Task: estimate the TASK result for interstitial-type O defect near the interface of an orthorhombic Hf<sub>0.5</sub>Zr<sub>0.5</sub>O<sub>2</sub>(100) layer on non-crystalline SiO<sub>2</sub> (3.0 Å into the orthorhombic Hf0.5Zr0.5O2 from interface 2, bonded to 1 Hf + 2 Zr at charge +1, bonded to 1 Hf + 2 Zr at charge -2) (remark: one site in one model; a metastable level in HSE06; the defect moves or rebonds away from this site; its depth differs with its charge; the same calculation in HSE06 missed its lab check).
Answer: position of the 0/-1 level above the valence-band top of orthorhombic Hf<sub>0.5</sub>Zr<sub>0.5</sub>O<sub>2</sub> 2.09 eV and position of the -1/-2 level above the valence-band top of orthorhombic Hf<sub>0.5</sub>Zr<sub>0.5</sub>O<sub>2</sub> 1.15 eV